DFT results

- In-Ga-O in the amorphous phase (In:Ga at. ratio 1:2), O atom (bonded to 1 In and 2 Ga; 2.44 Å from the defect) at interstitial H (charge -1; as a hydroxyl; nearest metals Ga at 2.3 Å, Ga at 2.5 Å, In at 2.5 Å, Ga at 2.9 Å and In at 3.0 Å): LAK on r2SCAN geometries (remark: such values missed their lab check; a learned potential made the glass; metals trap two of the electrons, and in HSE06 such forms are almost never as stable as charge +1; includes a lasting rearrangement of the glass; the sign means little, as η is near 1) ¹⁷O NMR quadrupolar coupling parameter C_Q -2.96 MHz
- melt-quenched amorphous InGaZnO₄ (quench rate 3 K/ps), O atom (bonded to 1 Ga and 2 Zn; 2.74 Å from the defect) at an O vacancy with one H 4.4 Å away (charge +1; as H on metal; the missing O was bonded to 2 Ga and 1 Zn; the metals nearest to the vacant site are Ga at 1.8 Å, Ga at 2.0 Å, Zn at 2.7 Å, Zn at 2.9 Å and Zn at 3.2 Å): LAK on r2SCAN geometries (remark: such values missed their lab check; a learned potential made the glass) ¹⁷O NMR quadrupolar coupling parameter C_Q 5.01 MHz
- In₂O₃ (amorphous), O atom (bonded to 3 In at 2.10 to 2.12 Å), quenched, defect-free, sample ID 7: LAK on r2SCAN geometries (remark: such values missed their lab check; a learned potential made the glass) ¹⁷O NMR quadrupolar coupling parameter C_Q 4.34 MHz
- amorphous InGaZnO_x (In/Ga/Zn molar ratio 2/3/1), O atom (bonded to 3 In and 1 Zn; 3.40 Å from the defect) at interstitial H (charge -1; as H on metal; nearest metals In at 1.9 Å, In at 2.0 Å, Ga at 2.7 Å, In at 3.1 Å and Zn at 3.2 Å): LAK on r2SCAN geometries (remark: such values missed their lab check; a learned potential made the glass; usually not the lowest form at this charge; includes a lasting rearrangement of the glass; the sign means little, as η is near 1) ¹⁷O NMR quadrupolar coupling parameter C_Q -1.84 MHz